According to DFT-PBEsol, a 2D slab of SnPt₃S₂Se₆ (remark: doubtful) has an electron affinity of 4.7 eV.
At the DFT-PBE level, a (0001) surface slab of Si₃N₄ (about 7 Å thick, with P for the outermost N) shows an electron affinity of 4.5 eV.
According to DFT-PBE, a (112̄0)-oriented surface of 4H-ZnS (7.6 Å film) has an electron affinity of 3.1 eV. Experiment gives ZnS (phase not stated) an electron affinity of 3.9 eV (300 K).
At the DFT-PBEsol level, a (112̄0)-oriented surface of trigonal SnSi₂Ge₃ [P3m1, trigonal] (4.1 Å film, hydrogen-capped) shows an electron affinity of 3.0 eV.
According to WC, a (101̄0)-oriented surface of 2H-ZnSe (3.4 Å film) has an electron affinity of 3.2 eV. When ZnSe (F-43m) is measured, the electron affinity is 4.09 eV (300 K).
At the DFT-PBEsol level, a 2D slab of MoO₃ shows an electron affinity of 6.9 eV.
According to DFT-PBE, the (100) surface of SiWO4 [Cmmm] (6.4 Å film) has an electron affinity of 4.8 eV.
At the DFT-PBEsol level, a (010)-oriented surface of monoclinic ordered Hf₀.₅Zr₀.₅O₂ [Pc, monoclinic] (15.7 Å film) shows an electron affinity of 3.5 eV.